Simulation summary

Within r²SCAN, LiNiSn (space group #194) is found to have an intrinsic resistivity at 300 K of 10.9 μΩ cm.
KSrAs (space group Pnma) was studied in r2SCAN+rVV10 with independent particles and r2SCAN+rVV10's gap, where absorption reaches 1 per μm, where its photon energy at which the absorption coefficient reaches 1 μm⁻¹ equals 1.96 eV.
Within r²SCAN, Ti2SbP (space group P63/mmc) is found to have a mass per unit volume of 5.72 g cm⁻³, an energy relative to competing phases of -62 meV atom⁻¹, a cohesive energy of 4.84 eV atom⁻¹ and an electronic density of states at the Fermi level N(EF) of 0.35 per eV per atom.
Within r²SCAN, Fe2RuAl (space group #216) is found to have an atomic volume of 12.8 A^3/atom.
Within r²SCAN, La4Lu (space group #87) is found to have an enthalpy of formation of 0.03 eV atom⁻¹.
FeP4 (space group #14) was studied in GGA-PBE, where its electron effective mass m* equals 1.01 mₑ.
K2Tl2SiTe4 (space group #15) was studied in r2SCAN+rVV10, where its atomic volume equals 37.9 A^3/atom.
Within r2SCAN+rVV10 with independent particles and HSE06's gap, at long wavelengths, Cs2BeGeSe4 (space group #70) is found to have a long-wavelength birefringence in the independent-particle approximation of 0.149 and a static refractive index in the independent-particle approximation of 2.09.